formula & symmetry & case & functional & result \\
\hline
Y$_{2}$Ge$_{5}$ (100) surface & Pmmn & 3.9 Å film & DFT (r2SCAN) & E$_{vac}$ − E$_{F}$ 4.22 eV \\
TiAl2 & Pmmn & (010) surface, 9.4 Å film & SG4 & near-Fermi-level density of states (DOS, window half-width ≈ 0.2 eV) 0.824 states/eV per atom \\